CCH$_{2}$CH$_{2}$CH(O)CHC adsorbed on the W(110) surface was studied in rev-vdW-DF2, where its Bader charge on the adsorbate (net) equals -2.61 e, its adsorption-induced work function shift Δφ for a surface area of 1.14 nm² per adsorbate equals -0.77 eV and its harmonic ν$_{max}$ of the adsorbate equals 2994 cm^-1. Within r²SCAN+rVV10, SbH3 adsorbed on hydroxylated α-Al2O3(0001), with 15.3 bridging OH per nm² (coverage 0.73 per nm², intact) is found to have a Bader charge on the adsorbate (net, positive for electron loss) of 0.01 e and an E$_{vac}$(after adsorption) − E$_{vac}$(before adsorption) of 0.22 eV. Within rev-vdW-DF2, CCHCHCHCCHCHC adsorbed on the Rh(111) surface is found to have a Bader charge on the adsorbate (net) of -0.84 e, an adsorption-induced work function shift Δφ for a surface area of 1.01 nm² per adsorbate of -0.94 eV and a harmonic ν$_{max}$ of the adsorbate of 3073 cm^-1. CH$_{2}$OH adsorbed on the Mo(110) surface precovered with 6.2 × 10^14 Br atoms/cm² (periodic surface cell of 1.12 square nanometres) was studied in rev-vdW-DF2, where its Bader charge on the adsorbate (net) equals -0.46 e, its adsorption-induced work function shift Δφ equals -0.08 eV and its harmonic ν$_{max}$ of the adsorbate equals 3525 cm^-1. Within rev-vdW-DF2, star-C4 adsorbed on Si-terminated NiSi2(111) (star-C4: three bare carbon atoms around a fourth) (remark: the surface itself rearranges) is found to have a Bader charge on the adsorbate (net) of -4.38 e, an adsorption-induced work function shift Δφ for a surface area of 1.15 nm² per adsorbate of -0.09 eV and a harmonic ν$_{max}$ of the adsorbate of 1293 cm^-1. Within r²SCAN+rVV10, TMSDMA on the clean Ir(111) surface (molecular adsorption, coverage 0.98 nm⁻²) is found to have a Bader charge on the adsorbate (net, positive for electron loss) of 0.18 e and a ΔWF on adsorption of -1.63 eV. dicobalt hexacarbonyl tert-butylacetylene adsorbed on fluorinated β-Ga2O3(010), with 2.9 terminal F and 8.7 bridging F per nm² (molecular adsorption, coverage 0.73 nm⁻²) was studied in r²SCAN+rVV10 (remark: the surface is metastable, as it has a lower form), where its Bader charge on the adsorbate (net, positive for electron loss) equals 0.13 e and its E$_{vac}$(after adsorption) − E$_{vac}$(before adsorption) equals -0.76 eV. Ni(CH$_{3}$N(CH$_{3}$)CH$_{2}$CHN(CH$_{3}$)CH$_{3}$)/NiAl(110) (Al/Ni termination) was studied in rev-vdW-DF2, where its Bader charge on the adsorbate (net) equals -0.47 e, its adsorption-induced work function shift Δφ for a surface area of 0.94 nm² per adsorbate equals -2.00 eV and its harmonic ν$_{max}$ of the adsorbate equals 3036 cm^-1. RhH(PF$_{3}$)* on the Si-terminated RhSi(011) surface (MnP structure type, axes b < a < c) was studied in rev-vdW-DF2, where its Bader charge on the adsorbate (net) equals -0.56 e, its adsorption-induced work function shift Δφ for a surface area of 1.58 nm² per adsorbate equals 0.31 eV and its harmonic ν$_{max}$ of the adsorbate equals 1933 cm^-1. Within r²SCAN+rVV10, adsorbed NO on alpha-quartz SiO$_{2}$(0001), 9.7 geminal SiOH/nm² (molecular adsorption, coverage 0.70 nm⁻²) is found to have a Bader charge on the adsorbate (net, positive for electron loss) of 0.00 e, an E$_{vac}$(after adsorption) − E$_{vac}$(before adsorption) of -0.04 eV and an unsigned net spin moment of the adsorbate by Hirshfeld population analysis of 0.97 μB. Within rev-vdW-DF2, Ru(dmbd)(CO) adsorbed on Ru/Si-terminated CsCl-type RuSi(110) (dmbd: 2,3-dimethylbutadiene) is found to have a Bader charge on the adsorbate (net) of -0.26 e, an adsorption-induced work function shift Δφ for a surface area of 0.97 nm² per adsorbate of -0.95 eV and a harmonic ν$_{max}$ of the adsorbate of 3089 cm^-1. Within r²SCAN+rVV10, EtOH adsorbed on hydroxylated monoclinic HfO2(-111), with 2.3 terminal OH, 2.3 bridging OH and 2.3 H2O per nm² (molecular adsorption, coverage 0.76 nm⁻²) is found to have a Bader charge on the adsorbate (net, positive for electron loss) of 0.04 e and an E$_{vac}$(after adsorption) − E$_{vac}$(before adsorption) of -0.49 eV.